{"formula": "YBiO2Se", "sg": "Cmcm, no. 63", "case": "-1.2% equibiaxial strain in (100)", "xc": "r²SCAN", "theoretical smallest direct gap [eV]": 2.439}
{"formula": "hexagonal Gd2O3", "sg": "P-3m1, no. 164", "case": "-0.8% equibiaxial strain in (11-20)", "xc": "PET-OMat-S (machine-learned potential)", "total energy per atom referenced to zero strain [meV per atom]": 1.083, "average in-plane stress (tensile positive) [GPa]": -1.431}
{"formula": "NiAs-type BaO", "sg": "P63/mmc", "case": "-0.8% biaxial strain in the (11-20) plane", "xc": "rigid-ion Morse (force field)", "atomic volume [A^3/atom]": 20.7}
{"formula": "Ru7Ni3", "sg": "P-6m2, no. 187", "xc": "PET-OMat-S (machine-learned potential)", "atomic volume [A^3/atom]": 13.0}
{"formula": "KIn2GaI4", "sg": "P2/m", "xc": "r²SCAN", "E_form [eV per atom]": -0.86}
{"formula": "Zr3In2Ga", "sg": "P4/mmm, no. 123", "case": "-0.75% axial strain in the [100] direction", "xc": "GAM", "near-Fermi-level density of states (DOS, window half-width ≈ 0.2 eV) [states/eV per atom]": 0.803, "total energy per atom referenced to zero strain [meV per atom]": 0.737, "σ (uniaxial, tension positive) [GPa]": -1.123}
{"formula": "PbReF6", "sg": "R-3m, no. 166", "xc": "TM", "E_form [eV per atom]": -2.20}
{"formula": "Hg3AlSn4", "sg": "Cmmm", "case": "on the lattice of In3AlSn4", "xc": "PBEsol", "average nearest-neighbour interatomic distance [Å]": 3.121, "average of the 12 shortest interatomic distances from the Hg site [Å]": 3.355}